Calculated properties

Ag2Mn2FeP3O12 in C2, monoclinic | r2SCAN+U | other spins edge below the valence band top 0.31 eV | other spins edge above the conduction band bottom 1.40 eV
UTl2Br6 in P-1, triclinic | r2SCAN+rVV10 | other spins edge below the valence band top 1.46 eV | other spins edge above the conduction band bottom 0.87 eV
C9H6Cu3O9 in P21/m | r2SCAN+rVV10 | other spins edge below the valence band top 0.08 eV | other spins edge above the conduction band bottom 0.99 eV
CrMnTeO6 in C2/c, monoclinic | r2SCAN+U | other spins edge below the valence band top 0.97 eV | other spins edge above the conduction band bottom 2.09 eV
W2CoCl10 in Cc, monoclinic | r2SCAN+U+rVV10 | other spins edge below the valence band top 0.91 eV | other spins edge above the conduction band bottom 0.73 eV
FeLi4TeO6 in C2, monoclinic | r2SCAN+U | other spins edge below the valence band top 0.96 eV | other spins edge above the conduction band bottom 0.11 eV
NpPaK2O6 in Fm-3m, cubic | r²SCAN | other spins edge below the valence band top 1.70 eV | other spins edge above the conduction band bottom 0.48 eV
Fe2NbV3(PO4)6 in P1 | r2SCAN+U | other spins edge below the valence band top 0.04 eV | other spins edge above the conduction band bottom 0.01 eV